First-principles data

Q: What does r2SCAN (VASP) give for Si_Sb at the (111) intrinsic stacking fault in InSb [#216] (charge state -1)?
A: The Bader charge of Si (on the site nearest the fault plane) is -0.4 e, the shortest Si-In distance (on the site nearest the fault plane) is 2.618 Å, the displacement of Si off its site (on the site nearest the fault plane) is 0.01 Å, the Bader charge of Si (far from the fault) is -0.3 e, the shortest Si-In distance (far from the fault) is 2.616 Å and the displacement of Si off its site (far from the fault) is 0.00 Å.

Task: estimate the HISS result for Sn_Ga-H complex near the a-Al₂O₃/a-InGaZnO₄ interface (in the amorphous InGaZnO₄, 2.5 Å away from interface 1) (remark: one site in one model; includes a wider rearrangement of the stack; not checked against measurements).
Answer: binding energy (positive if bound) relative to a free H atom (Fermi level at the VBM of amorphous InGaZnO4) 6.20 eV, binding energy (positive if bound) relative to a free H atom (Fermi level at mid-gap of amorphous InGaZnO4) 4.43 eV and binding energy (positive if bound) relative to a free H atom (Fermi level at the CBM of amorphous InGaZnO4) 2.65 eV

Task: estimate the r2SCAN+rVV10 result for a 3-layer stack of H-MoTe2 in AbA BcB CaC stacking (bottom-up stacking notation, uppercase anions, clamped-ion calculation with symmetric dual-gate doping and 300 K carriers) (remark: not checked against measurements).
Answer: share of the carriers on layer 1 from the bottom with 1×10¹³ electrons per cm² 0.47, share of the carriers on layer 2 from the bottom with 1×10¹³ electrons per cm² 0.37, share of the carriers on layer 3 from the bottom with 1×10¹³ electrons per cm² 0.17, share of the carriers on layer 1 from the bottom with 3×10¹³ electrons per cm² 0.44, share of the carriers on layer 2 from the bottom with 3×10¹³ electrons per cm² 0.30 and share of the carriers on layer 3 from the bottom with 3×10¹³ electrons per cm² 0.26

Task: estimate the r2SCAN+rVV10 result for N2H4 adsorbed on bare RuAl(110) (coverage 1.00 per nm², intact) (remark: this method missed its lab check).
Answer: adsorption energy (negative if bound) -1.65 eV

Q: What does HSE06+rVV10 on r2SCAN+rVV10 geometries give for Ta single atom on pristine GaS monolayer, free-standing (remark: not checked against measurements; a lower state that displaces an atom of the sheet isn't counted)?
A: The barrier to pass through the sheet from its deepest site is 1.41 eV.

Q: What does r2SCAN + one-dimensional multiphonon theory with HSE06 coupling give for Ti at an interstitial site in 4H-SiC [#186] (μ_tot(q = +4) = 0 μB, μ_tot(q = +3) = 1 μB) (remark: an unsure charge correction; one charge would lose its carrier to a band; the repulsion is overstated; depends on where the coupling is taken; such values missed their lab check badly, and real capture can be far faster)?
A: The direct multiphonon capture cross-section at 300 K (hole capture at charge +3) is 2.1e-24 cm².

Q: What does RPBE//rev-vdW-DF2 give for the reaction Ir(Me-amd)(CO)* → Ir(CO)* + Me-amd* on Al/Ir-terminated IrAl(110) (Me-amd: N,N'-dimethylacetamidinate) (remark: this method puts whole depositions too far uphill)?
A: The reaction energy (each species adsorbed separately) is 0.20 eV.

Q: What does optB88-vdW//rev-vdW-DF2 give for SiICH₃ surface species on a TaSi₂(101̄2) slab with silicon termination (remark: the same calculation in rev-vdW-DF2 missed its lab check; some starts fell apart, so it may be short-lived)?
A: The formation energy (against CH4(g), SiH4(g), HI(g) and H2(g)) is -1.21 eV.

Q: What does HSE06 ΔSCF give for an O atom (bonded to 2 Si at 1.71 to 1.77 Å and 1 Hf at 2.13 Å; 1.5 Å from the defect's centre; 0.7 Å into the amorphous SiO2 from the interface) at an O vacancy (charge +2; 0.3 Å into the amorphous HfO2 from the interface) in a stack of amorphous SiO₂ capped with amorphous HfO₂ (remark: atoms' shifts narrowly missed their lab check; one small model of the interface; includes a wider rearrangement of the stack; atoms move off their sites)?
A: The core-level O 1s binding-energy shift (relative to the same atom without the defect) is 3.52 eV.

Task: estimate the ωB97M-V//ωB97X-D3(BJ) result for dissociative electron attachment to gas-phase NbOBr₃ yielding NbBr₃⁻ + O (remark: not checked against measurements; unsure, as CCSD(T) disagrees).
Answer: thermochemical threshold energy at 0 K 4.88 eV

Task: estimate the harmonic transition-state theory on RPBE//rev-vdW-DF2 result for Ir(cyclo[C(CH₂)CHCHCHCH])(chd)* → Ir(chd)* + cyclo[C(CH₂)CHCHCHCH]* on Ir(111) (chd: 1,3-cyclohexadiene).
Answer: log10 of the forward rate constant in s⁻¹ (200 °C) 10.8, log10 of the forward rate constant in s⁻¹ (300 °C) 11.2, log10 of the forward rate constant in s⁻¹ (400 °C) 11.6 and log10 of the backward rate constant in s⁻¹ (300 °C, per site at unit coverages) 2.5

Q: What does r2SCAN+rVV10 give for AlEt3 adsorbed on amorphous InGaZnO4 with 6.9 OH per nm² (associative (non-dissociative) adsorption at 0.86 nm⁻²) (remark: not checked against measurements; one small patch, and a learned potential made the glass; counts from the monomer, though the vapour can be largely dimers; the surface is metastable, as it has a lower form; at best metastable, as a reacted form is lower in r2SCAN+rVV10)?
A: The adsorption energy (negative if bound) is -2.09 eV.

Q: What does RPBE//r2SCAN+rVV10 give for the reaction Ru(cymene)(chd) → Ru(chd)* + cymene* (Ru(cymene)(chd) = (1,3-cyclohexadiene)(p-cymene)ruthenium) on clean TiSi₂(001) with the C54 structure (slab cell with a surface area of 1.57 nm²) (remark: not checked against measurements; other bonds change too; the slab has a lower form)?
A: The reaction energy (from the separated reactants to the adsorbed products, with the surface annealed) is -1.13 eV.

Task: estimate the transition-state theory on r2SCAN+rVV10 result for the reaction O-[C4H12NSi]* + MoCp2H2 → O-MoH(C5H5)2* + [C4H12NSi]H (MoCp2H2 = bis(cyclopentadienyl)dihydridomolybdenum) at a full inhibitor layer of bis(dimethylamino)dimethylsilane (bound by SiMe2(NMe2)2 + H* → SiC4H12N* + C2H7N; 2.1 per nm²), less one molecule per cell, on amorphous SiO₂ with 4.1 OH/nm² (cell footprint 1.45 nm², gas pressure set to 10 Pa) (remark: not checked against measurements; an unconfirmed saddle; one patch of a glass that a learned potential made; the reference layer relaxed to a lower form; the slab has a lower form; with estimated vibrations).
Answer: log10 of the prefactor of the reaction from the adsorbed state in s⁻¹ (250 °C) 12.7 and log10 of the rate constant of the reaction from the adsorbed state in s⁻¹ (250 °C) -15.9

Q: What does scalar-relativistic LDA give for an isolated pair of neutral Kr and Sr atoms (lowest electronic state found, relative to the separate atoms) (remark: not checked against measurements)?
A: The interaction energy (0.3 Å apart) is 8678.3 eV, the interaction energy (0.35 Å apart) is 5847.9 eV, the interaction energy (0.4 Å apart) is 4051.0 eV, the interaction energy (0.45 Å apart) is 2927.9 eV, the interaction energy (0.5 Å apart) is 2180.6 eV and the interaction energy (0.6 Å apart) is 1171.2 eV.

Q: What does PBEsol on rescaled r2SCAN geometries give for a free-standing 1.14 nm thick (112) film of Al3Ti [I4/mmm] (D022 structure, 5 atomic layers) (remark: functionals differ widely on its moments)?
A: The largest atomic magnetic moment is 0.00 μB.